DFT results

With B3LYP-D4/C-PCM, we obtain for the second transition state in the aqueous cleavage of the Al-As bond of Al(OH)2(H2O)-AsH2 (a cluster model of AlAs) by water (3 further explicit waters, in pure water, hydrolysis; at this point: H transfer) an internuclear distance of the scissile Al–As bond to the leaving group of 4.219 Å and an imaginary-mode frequency νi (magnitude) of 902 1/cm.